YAu4Ga (Cmmm) by HSE06 (remark: doubtful: it includes the strain energy of another functional's geometry) → formation energy -0.50 eV per atom
GePdPt3Si3 (R3m) by PBEsol → formation energy -0.52 eV per atom
hexagonal Co2Ge (P63/mmc) by AM05 → formation energy -0.19 eV per atom
ordered Zn0.75Hg0.25Se0.5Te0.5 (Amm2) by PET-OMat-S (machine-learned potential) → formation energy -0.45 eV per atom
Fe5Pt3 (P4/mmm) by r2SCAN (remark: doubtful: it includes the strain energy of another functional's geometry) → formation energy -0.22 eV per atom
ordered Sr0.5Ca0.5CoIn4 (Pmm2) by PBEsol → formation energy -0.26 eV per atom
C9H7Sb3 (P-1) by LDA (remark: doubtful: it includes the strain energy of another functional's geometry) → formation energy 0.42 eV per atom
FeNb6Pd (Pm-3) by WC → formation energy -0.09 eV per atom
FeMn2Ni (P2/m) by SevenNet-l3i5 (machine-learned potential) → formation energy 0.05 eV per atom
Ni2AuSn2 (P3m1) by r2SCAN → formation energy -0.17 eV per atom
AlIn8 (I4/mmm) by mBEEF → formation energy 0.05 eV per atom
C14H8S2 (P21/c) by rVV10 → formation energy -0.05 eV per atom
Ag2HgSiSTe3 (Cm) by PET-MAD-S 1.6 (machine-learned potential) → formation energy -0.20 eV per atom
TaNbN2 (P-3m1) by PET-MAD-S 1.6 (machine-learned potential) → formation energy -1.12 eV per atom
Fe2GeMnSi (Pmm2) by HSE06 (remark: doubtful: it includes the strain energy of another functional's geometry) → formation energy 0.01 eV per atom
L12 TaIr3 (Pm-3m) by RPA@r2SCAN → formation energy -0.73 eV per atom
CoFe3 (R-3m) by PBEsol → formation energy 0.00 eV per atom
hafnium nitride iodide (P4/nmm) by SevenNet-0 (machine-learned potential) (remark: doubtful: it includes the strain energy of another functional's geometry) → formation energy -1.49 eV per atom
AlMo5 (Cmmm) by RPA@r2SCAN → formation energy -0.06 eV per atom
AsSb2Se2 (C2/m) by r2SCAN (remark: doubtful: it includes the strain energy of another functional's geometry) → formation energy -0.19 eV per atom
PdSiTi (P-62m) by mBEEF → formation energy -0.86 eV per atom
Al2FePd6 (Fmmm) by OFR2 (remark: doubtful: it includes the strain energy of another functional's geometry) → formation energy -0.53 eV per atom
PSc4SnTe2 (P2/m) by LDA (remark: doubtful: it includes the strain energy of another functional's geometry) → formation energy -1.20 eV per atom
AuZn5 (P-62m) by PET-MAD-S 1.6 (machine-learned potential) → formation energy -0.13 eV per atom